DFT results

Crystal  System  Theory  Remark  ΣI_IR of their stretches (after the step, E ∥ surface normal) [km/mol]
H-passivated Si(111) surface with one H bonded to each top-layer Si  those unreacted Si-H bonds that were held in place (5 per cell) around the step Si-H* + MoO2Cl2 → Si-MoO2Cl* + HCl, 1.2 nm² per periodic cell  finite-field PBEsol  not checked against measurements; the product may have lower forms; each bond is taken as a local mode  25